r2SCAN+rVV10 gives BiIn<sub>2</sub>S<sub>2</sub>Sb in Cm, monoclinic (remark: doubtful: it includes the strain energy of another functional's geometry) a ΔH<sub>f</sub> of -0.5 eV per atom.
LAK predicts that AgCd<sub>3</sub>Ir<sub>2</sub> in P4/mmm, tetragonal has an electronic density of states near the Fermi level (within about 0.2 eV) of 0.350 states/eV per atom.
r²SCAN predicts that MoRuTiV in F-43m, cubic (in the TiVMoCo lattice) has an electronic density of states near the Fermi level (within about 0.2 eV) of 0.694 states/eV per atom, a ⟨v<sub>F</sub>⟩ of 4.501 10⁵ m/s, a Drude plasma energy ħω_p averaged over directions of 6.359 eV and a (ρλ)_avg over directions of 6.784 10⁻¹⁶ Ω m².
rev-vdW-DF2 gives LaMgNi<sub>2</sub>Zn<sub>2</sub> in P-3m1, trigonal a ΔH<sub>f</sub> of -0.3 eV per atom.
r²SCAN predicts that Cu<sub>2</sub>GeSnY<sub>2</sub> in P-6m2, hexagonal (in the La<sub>2</sub>Cu<sub>2</sub>GeSn lattice) (remark: without LO-TO splitting) has a top zone-centre optical mode of 203 1/cm.
LDA predicts that CsKLuInCl₆ in R3, #146 has an electron band mass of 0.90 m_0.
PBEsol gives CaMnSn in P4/nmm, tetragonal (in the CaRhSn lattice) (remark: without LO-TO splitting) a top zone-centre optical mode of 219 1/cm.
PBEsol gives Zn<sub>3</sub>Zr in P6<sub>3</sub>/mmc, hexagonal a mean atomic volume of 16 Å³ per atom.